Computed values

wurtzite GaN alloyed with Sc at 25% of the cation sites, Ga36Sc12N48 SQS (one configuration), (0001) film strained biaxially by -3%, homogeneous +P to -P or reverse switching through the layered hexagonal structure | GGA-PBEsol | spontaneous polarization (half the charge switched along c): 135.6 μC/cm²